Simulation summary

At the evGW@r²SCAN level, Ag2 O4 Pb1 Si1 (space group No. 82) (at 12 GPa) shows a calculated bandgap energy of 2.27 eV.
At the HSE06+D3 level, CH₄N₂O (space group No. 62) (at 2 GPa) (remark: doubtful: two programs disagree under rVV10) shows a calculated bandgap energy of 6.82 eV.
At the DFT-HSE06 level, Br4 Cl1 Cs2 In1 (space group No. 107) shows a calculated bandgap energy of 3.93 eV.
According to rVV10, Nb1 Se1 Ta1 (space group No. 99) (P4mm ordering, 54% unlike pairs) has a calculated bandgap energy of 0.00 eV.
According to DFT (LDA), Ag1 Al6 Co5 (space group No. 65) has a calculated bandgap energy of 0.00 eV.
At the PBEsol+SOC level, Fe2 Mn1 Ni2 Pt1 (space group No. 99) (remark: doubtful) shows a calculated bandgap energy of 0.00 eV.
At the DFT-HSE06 level, Ag1 Cd1 Sr2 (space group No. 11) shows a calculated bandgap energy of 0.00 eV.
At the DFT-PBEsol level, La6GaPb2 (space group Amm2) (remark: doubtful: it relaxed to a cell whose proportions differ from the given one's by over 8%) shows a calculated bandgap energy of 0.00 eV.
According to DFT-PBEsol, Ca1 F6 Ni1 (space group No. 148) (ε_biax = +3.6% in the (112̄0) plane) has a calculated bandgap energy of 1.42 eV.
At the DFT-HSE06 level, Bi2HfN2S2 (space group I4/mmm) shows a calculated bandgap energy of 0.15 eV.
At the r²SCAN+SOC level, Be2 S3 Te2 Zn3 (space group No. 160) (+5.4% shear deformation between [0001] and [11̄00]) shows a calculated bandgap energy of 0.78 eV.
According to DFT-HSE06, Mg5 S1 Se1 Te3 (space group No. 160) (uniaxial [11̄00] strain of +1.2%) has a calculated bandgap energy of 2.48 eV.
At the DFT-r2SCAN level, Au1 Li1 Mn1 (space group No. 107) (parallel magnetic moments) shows a calculated bandgap energy of 0.00 eV.
At the DFT-r2SCAN level, Co4 Mg1 S8 Zn1 (space group No. 216) (-3% (111) biaxial strain, out-of-plane dimension fixed) shows a calculated bandgap energy of 0.85 eV.
According to DFT-r2SCAN, RuCu3Ga5 (space group I-4m2) (at 5 GPa) has a calculated bandgap energy of 0.00 eV.
At the HSE12 level, pyrite-type SiN₂ (+2.4% strain along the [001] axis, no transverse cell relaxation) shows a calculated bandgap energy of 7.14 eV.